monoclinic Ca<sub>2</sub>NiO<sub>6</sub>W (space group P2<sub>1</sub>/c, monoclinic), (010) face, film thickness 11.0 Å; vdW-DF-cx; magnetic moment 0.2 Bohr magnetons per atom
NiAs-type CoSb, (11-20) face, film thickness 5.7 Å; LDA; magnetic moment 0.2 Bohr magnetons per atom
orthorhombic CrIr<sub>5</sub> (space group Amm2, orthorhombic), (110) face, film thickness 6.9 Å; GGA-PBEsol; magnetic moment 0.1 Bohr magnetons per atom
orthorhombic MnNi<sub>5</sub>RhTa (space group Pmmm, orthorhombic); r²SCAN; magnetic moment 0.7 Bohr magnetons per atom
tetragonal Ni<sub>6</sub>PdPt<sub>2</sub> (space group P4<sub>2</sub>/mnm, tetragonal), (100) face, film thickness 11.5 Å; optPBE-vdW; magnetic moment 0.6 Bohr magnetons per atom
hexagonal CoPd (space group P-6m2, hexagonal), (11-20) face, film thickness 6.6 Å; HSE12s; magnetic moment 1.3 Bohr magnetons per atom
rhombohedral CoNiPt<sub>2</sub> (space group R-3m, rhombohedral), (11-20) face, film thickness 6.7 Å; HISS; magnetic moment 1.0 Bohr magnetons per atom
tetragonal Co<sub>5</sub>Ga<sub>2</sub>Mn (space group I4/mmm, tetragonal), (100) face, film thickness 4.0 Å; r²SCAN; magnetic moment 1.5 Bohr magnetons per atom
tetragonal AlMn<sub>2</sub>Zn (space group P4/mmm, tetragonal); HSE; magnetic moment 2.0 Bohr magnetons per atom
PtZn<sub>3</sub>, slab cut parallel to the (100) plane, approximately 8 Å thick, with Co on the outermost Pt sites; HSE (remark: doubtful); magnetic moment 0.3 Bohr magnetons per atom
trigonal Al<sub>5</sub>Co (space group P-3m1, trigonal), (11-20) face, film thickness 8.4 Å; v2-sregTM; magnetic moment 0.1 Bohr magnetons per atom
cubic Fe<sub>3</sub>Nb (space group Pm-3m, cubic); OFR2; magnetic moment 0.7 Bohr magnetons per atom
cubic Mn<sub>8</sub>N (space group Fm-3m, cubic), (111) face, film thickness 12.4 Å; GGA-PBEsol (remark: doubtful); magnetic moment 0.3 Bohr magnetons per atom
tetragonal Ba<sub>2</sub>CrFO<sub>3</sub> (space group P4/nmm, tetragonal), (100) face, film thickness 9.8 Å; WC; magnetic moment 0.4 Bohr magnetons per atom
LaCrOSe2 (space group C2/m); GGA-PBEsol; magnetic moment 0.6 Bohr magnetons per atom
monoclinic Co<sub>3</sub>Fe<sub>2</sub>Ni<sub>4</sub> (space group C2/m, monoclinic), (001) face, film thickness 10.5 Å; r2SCAN+rVV10; magnetic moment 1.6 Bohr magnetons per atom